With WC, we obtain for tetragonal La2MoO6 (I-42m) (remark: doubtful) a hole mass (harmonic mean over directions) of 2.177 m_e. With EV93, we obtain for rhombohedral Be2HgZn2Se5 (R3m) a hole mass (harmonic mean over directions) of 0.533 m_e. Calculations on rhombohedral Mg2YTaO6 (R3) with r2SCAN (remark: doubtful) yield a hole mass (harmonic mean over directions) of 3.537 m_e. With r2SCAN, we obtain for cristobalite-type GeO2 (P41212) a hole mass (harmonic mean over directions) of 2.640 m_e. With LDA, we obtain for orthorhombic In6S2OSe6 (Imm2) (remark: doubtful) a hole mass (harmonic mean over directions) of 1.698 m_e. Calculations on monoclinic PtS2O8 (C2/m) with TM (remark: doubtful) yield a hole mass (harmonic mean over directions) of 4.237 m_e. With LDA, we obtain for hexagonal CHF3 (P63) (at 8 GPa) (remark: doubtful) a hole mass (harmonic mean over directions) of 6.144 m_e. Calculations on GaAl3B2N6 (P3m1) with WC yield a hole mass (harmonic mean over directions) of 0.804 m_e. Calculations on CO2-III (at 0.5 GPa) with LDA yield a hole mass (harmonic mean over directions) of 2.967 m_e. Calculations on LuAlH6 (R-3m) (at 8 GPa) with r2SCAN (remark: doubtful) yield a hole mass (harmonic mean over directions) of 0.445 m_e. With PBEsol, we obtain for orthorhombic SiO2 (P212121) (+1% (001) biaxial strain, out-of-plane dimension fixed) a hole mass (harmonic mean over directions) of 1.734 m_e, an energy relative to the unstrained cell of 0.001 meV/atom and a mean in-plane stress, positive in tension of 0.378 GPa. Calculations on orthorhombic MgPb3Se2Te2 (Cmm2) with r2SCAN (remark: doubtful) yield a hole mass (harmonic mean over directions) of 0.153 m_e. With HSE06+D3, we obtain for monoclinic C7H4Cl2O (P21) (-3% biaxial strain parallel to (001)) (remark: doubtful) a hole mass (harmonic mean over directions) of 2.460 m_e. Calculations on orthorhombic Sr2HgPAs (Cmc21) with mBEEF yield a hole mass (harmonic mean over directions) of 0.338 m_e. With MS2, we obtain for Co2Si-type Sr2Ge a hole mass (harmonic mean over directions) of 0.298 m_e. With LDA, we obtain for monoclinic AlBiO3 (C2/m) (+2% biaxial strain parallel to (001)) (remark: doubtful) a hole mass (harmonic mean over directions) of 2.189 m_e. With r2SCAN, we obtain for NiAs-type BaO (remark: doubtful) a hole mass (harmonic mean over directions) of 0.881 m_e. Calculations on tetragonal Sc2VAsO8 (I-4) with TASK (remark: doubtful) yield a hole mass (harmonic mean over directions) of 2.571 m_e. With PBEsol, we obtain for Ca2HgO2Cl2 (C2/m) a hole mass (harmonic mean over directions) of 1.445 m_e. With mTASK, we obtain for C20H17N3O3 (P1) (at 1 GPa) (remark: doubtful) a hole mass (harmonic mean over directions) of 5.633 m_e. Calculations on tetragonal SnZrO3 (P4mm) (uniaxially strained by -1% along [110]) with PBEsol yield a hole mass (harmonic mean over directions) of 0.487 m_e. With MVS, we obtain for monoclinic C18H10Cl2N2 (P21/c) a hole mass (harmonic mean over directions) of 3.487 m_e. With rVV10, we obtain for orthorhombic C5H6IN3O2 (P212121) (remark: doubtful) a hole mass (harmonic mean over directions) of 8.659 m_e. With rSCAN, we obtain for scheelite-type YVO4 (I41/a) (-4.5% uniaxial strain along [001]) (remark: doubtful) a hole mass (harmonic mean over directions) of 2.144 m_e. With r2SCAN, we obtain for Rb2TeCl4I2 (I4/m) a hole mass (harmonic mean over directions) of 1.380 m_e, a shear modulus (Hill average) of 4.68 GPa, a Young's modulus (Hill average) of 12.06 GPa, an elastic constant C11 of 16.13 GPa and an elastic constant C12 of 3.77 GPa. Calculations on triclinic Pd3P2O8 (P-1) with PBEsol yield a hole mass (harmonic mean over directions) of 2.918 m_e, a shear modulus (Hill average) of 28.33 GPa, a Young's modulus (Hill average) of 72.06 GPa, a Poisson's ratio (Hill average) of 0.272 and a longitudinal speed of sound in a polycrystal of 4.386 km/s. With SCAN, we obtain for triclinic RbPH (P1) a hole mass (harmonic mean over directions) of 2.238 m_e. With r2SCAN, we obtain for orthorhombic ScGa2N3 (Amm2) (cell parameters taken from ScAl2N3) a hole mass (harmonic mean over directions) of 0.415 m_e. With r2SCAN, we obtain for monoclinic Mg4MnCd3S4Te4 (Cm) (+4.5% uniaxial deformation along [010], cell otherwise fixed) a hole mass (harmonic mean over directions) of 0.546 m_e, a largest spin moment on one atom of 4.448 μB, an energy relative to the unstrained cell of 11.83 meV/atom and a uniaxial stress, positive in tension of 2.906 GPa. With PBEsol, we obtain for CsCuZnSe2 (Cmme) a hole mass (harmonic mean over directions) of 1.028 m_e, a shear modulus (Hill average) of 11.28 GPa, a Young's modulus (Hill average) of 29.18 GPa, a Poisson's ratio (Hill average) of 0.293 and a longitudinal speed of sound in a polycrystal of 2.701 km/s. Calculations on orthorhombic Li3La3Pd2PtSi3 (Imm2) with AM05 (remark: doubtful: the gap is so narrow that the bands may be inverted) yield a hole mass (harmonic mean over directions) of 0.397 m_e. With r2SCAN, we obtain for monoclinic Y4SiO8 (C2/m) (at 6 GPa) (remark: doubtful) a hole mass (harmonic mean over directions) of 3.709 m_e.